Simulation summary

monoclinic zirconium molybdate in C2/c
functional: HSE06 hybrid DFT
magnetic moment: 0.00 Bohr magnetons per atom